Simulation summary

According to r2SCAN-L, a neutral missing ruthenium atom (VRu) in RuRhAl2 in No. 225 (32 atoms per supercell) (remark: doubtful) has a DOS near E_F (about ±0.4 eV) of 0.369 states/eV per atom. At the r2SCAN+rVV10 level, a sheet of PbSnS2 in P21/c (2 layers) shows an ionization energy of 4.54 eV.